Computed values

With vdW-DF2, we obtain for Cs2 H5 In1 (P4/mmm) an electron effective mass of 0.43 electron masses. Calculations on ordered SrSe<sub>0.25</sub>Te<sub>0.75</sub> (Cmmm) (-2.4% uniaxial deformation along [100]) with GGA-PBEsol (remark: doubtful) yield an electron effective mass of 0.33 electron masses. With LMBJ, we obtain for wurtzite gallium phosphide (under +1.12% shear between [1-100] and [11-20]) (remark: doubtful) an electron effective mass of 0.23 electron masses. Experimentally, unstrained GaP (F-43m) has an electron mass of 0.34 m_e (minimum on [100] axis, liquid-helium temperature). Calculations on ordered PbHgSe<sub>0.5</sub>Te<sub>1.5</sub> (P-4m2) with LAK (remark: doubtful) yield an electron effective mass of 0.38 electron masses. With rVV10, we obtain for C<sub>6</sub>H<sub>2</sub>Br<sub>2</sub>N<sub>2</sub>O (P2<sub>1</sub>2<sub>1</sub>2<sub>1</sub>) an electron effective mass of 4.07 electron masses. With r²SCAN+rVV10, we obtain for Ba2 H3 N3 Sr4 (C2/m) an electron effective mass of 0.57 electron masses. Calculations on S12 W1 Y6 (R-3) with GLLB-SC yield an electron effective mass of 0.97 electron masses. With r²SCAN+rVV10, we obtain for B1 Ga1 N2 (Aem2) (at a pressure of 4 GPa) an electron effective mass of 0.76 electron masses. With MGGAC, we obtain for CO<sub>2</sub> (carbon dioxide) (P4<sub>2</sub>/mnm) (at a pressure of 1.5 GPa) an electron effective mass of 0.71 electron masses. Calculations on C<sub>14</sub>H<sub>8</sub>Se<sub>2</sub> (Pbca) with rVV10 yield an electron effective mass of 2.27 electron masses. Calculations on O12 Sc6 W1 (R-3) with r2SCAN meta-GGA (remark: doubtful) yield an electron effective mass of 4.66 electron masses. With GGA-PBEsol, we obtain for BaNb<sub>2</sub>O<sub>6</sub> (barium metaniobate) (Pmma) (ε<sub>biax</sub> = +1.6% in the (010) plane) (remark: doubtful: the result may have an error that comes from the set-up or the analysis) an electron effective mass of 0.63 electron masses.